First-principles data

1. spinel SnInCuS₄(110) surface [Imma]: r2SCAN+rVV10 ionisation energy 5.7 eV
2. BaKAsO₄(210) surface [Pnma]: r2SCAN+rVV10 ionisation energy 6.2 eV
3. KNdPdO3 [C2/m], (001) surface: DFT (r2SCAN) (remark: 4f levels left out) ionisation energy 2.5 eV
4. barium rhodium fluoride BaRhF₅ [C2/c], (102̄) surface: DFT (r2SCAN) ionisation energy 5.6 eV
5. silver zinc aluminum oxide AgZn₂AlO₄ [I4̄2m], (101) surface: DFT (r2SCAN) ionisation energy 5.8 eV
6. lanthanum copper tin sulfide La₃CuSnS₇ [P6₃], (101̄0) surface: DFT (r2SCAN) ionisation energy 5.7 eV
7. SiTeS(100) surface [P2₁/c]: r2SCAN+rVV10 ionisation energy 5.8 eV
8. rutile HfO₂(110) surface: DFT (r2SCAN) ionisation energy 7.5 eV
9. lithium cadmium vanadium oxide LiCdVO₄ [Cmcm], (010) surface: r2SCAN+U ionisation energy 7.7 eV
10. calcium rhodium oxide CaRh₂O₄ [Pnma], (100) surface: DFT (r2SCAN) ionisation energy 2.4 eV
11. defect chalcopyrite Ga₂CdS₄(110) surface [I4̄]: r2SCAN+rVV10 ionisation energy 6.4 eV
12. silver chromium hafnium sulfide AgCrHfS₄ [Imma], (001) surface: DFT (r2SCAN) ionisation energy 5.8 eV